Calculated properties

Task: estimate the r²SCAN result for BaCaPtAs2 (C2/m).
Answer: average volume per atom 27.2 Å3/atom

Q: What does r²SCAN give for the (1 1 1) face of Mn3Pd (#115)?
A: The surface energy γ is 1.58 J m-2.

Task: estimate the r²SCAN result for the (221) surface of Mn5FeIr3 (Cmcm).
Answer: surface energy γ 2.22 J m-2

Task: estimate the r2SCAN+U result for CuNi2O4 (#15).
Answer: net spin moment 0.00 Bohr magnetons per atom